Simulation summary

The (110) facet of orthorhombic RbPS3 [No. 71] (d_slab = 10.7 Å) was studied in DFT-r2SCAN, where its surface energy per unit area equals 0.09 J/m². The (110) facet of cubic MgIrCoAl [No. 216] (d_slab = 8.4 Å) was studied in DFT-r2SCAN (remark: doubtful: it includes the strain energy of another functional's geometry), where its surface energy per unit area equals 1.78 J/m². Within DFT-HSE06, the (11-20) surface of Ca4MgTe5 [R-3m] (8.8 Å film) is found to have a surface energy per unit area of 0.56 J/m². Within DFT-PBEsol, the (10-10) facet of hexagonal LaIr [No. 194] (d_slab = 3.8 Å) is found to have a surface energy per unit area of 1.15 J/m². The (10-10) facet of hexagonal Nb2V3Fe [No. 194] (d_slab = 4.3 Å) was studied in PET-OMat-S (machine-learned potential), where its surface energy per unit area equals 2.57 J/m². The (010) surface of Nb2Te3 [C2/m] (3.6 Å film) was studied in DFT-HSE06 (remark: doubtful: it includes the strain energy of another functional's geometry), where its surface energy per unit area equals 0.63 J/m². The (100) facet of tetragonal FeCo8 [No. 139] (d_slab = 11.1 Å) was studied in DFT-HSE06 (remark: doubtful: it includes the strain energy of another functional's geometry), where its surface energy per unit area equals 2.47 J/m². Within r2SCAN+D3(BJ)-ATM, the (010) facet of orthorhombic MgHg2SSe2 [No. 36] (d_slab = 3.6 Å) is found to have a surface energy per unit area of 0.34 J/m².